Simulation summary

formula	symmetry	case	theory	mean atomic volume [Å³/atom]
Sc2C	P-3m1, #164	-	r2SCAN+D3(BJ)	17.7
ScZrAl	P4/nmm, #129	-	r2SCAN+D3(BJ)-ATM	20.7
stannite-type Cu2HgSiTe4	-	(110) biaxial strain, ε = +1%	HISS+SOC	28.2
At2I	C2	-	rVV10	45.6